Pb₄GeS₂Se₃ (R3̄m); DFT-HSE06; formation enthalpy: -0.49 eV atom⁻¹